Computed values

[DFT (r2SCAN)] zinc-blende AlAs, C–H defect pair (C_As–H_i), charge -2, C2v symmetry, atom: the defect's H, with 2 Al as neighbours: bond angle Al-H-Al = 103 degrees